DFT results

BEEF-vdW run on full-Heusler TiFe2Si, (1 1 0) slab, d_slab = 4.0 Å (remark: doubtful) finished: net spin moment = 0.41 μ_B/atom
AM05 run on Sr2Zn4AlGe3 (#115), neutral zinc vacancy (site 1 of 3), relative to the pure elements, supercell of 30 atoms (remark: doubtful: it includes the strain energy of another functional's geometry) finished: energy of formation = 0.99 eV
r2SCAN run on Nb4AlSiC2 (#187), (11-20) slab, d_slab = 4.7 Å finished: surface formation energy = 2.50 J/m2
r2SCAN+D3(BJ) run on WMoS4 (P-6m2), neutral S-on-W antisite, 24-atom cell, from the pure elements finished: energy of formation = 6.14 eV
TM run on NaAlSe2 (#12), (0 0 1) slab, d_slab = 11.3 Å finished: ionization potential (IP) = 6.27 eV
r2SCAN run on Cu4Co2SiGeO10 (Cm) finished: formation energy from the elements = -1.36 eV atom⁻¹
HSE12s run on AgZn4 (#12), (0 0 1) slab, d_slab = 5.5 Å finished: calculated VBM–CBM gap = 0.00 eV
MACE-MPA-0 (machine-learned potential) run on Y2Mn2Ga2B (#12) finished: formation energy from the elements = -0.40 eV atom⁻¹
v2-sregTM run on Ag2TlAsS4 (#23) finished: direction-averaged hole mass mh (harmonic mean) = 0.471 m_0
mTASK run on In3As2Sb (#36), (1 1 0) slab, d_slab = 4.3 Å finished: ionization potential (IP) = 5.28 eV
HISS run on NdCoGe2 (Cmcm) finished: calculated VBM–CBM gap = 0.00 eV
PBEsol run on Ta5Rh (P4/mmm), (110) surface, 6.9 Å film finished: surface formation energy = 2.76 J/m2
PBEsol run on Fr4TiSe4 (#121), neutral selenium vacancy, relative to the pure elements, supercell of 36 atoms finished: energy of formation = 3.57 eV
PBEsol run on AgSn5 (#69), neutral silver antisite on the tin site (site 2 of 3), Sn-rich case, periodic cell with 24 atoms (remark: doubtful) finished: energy of formation = 0.27 eV
r2SCAN run on perovskite NaCoF3, (0 0 1) slab, d_slab = 10.7 Å (remark: not the ground state) finished: max. atomic spin moment ms = 2.704 μB
PBEsol run on La4PtSeS2 (#10), neutral sulfur vacancy (site 2 of 2), relative to the pure elements, supercell of 32 atoms finished: energy of formation = 4.92 eV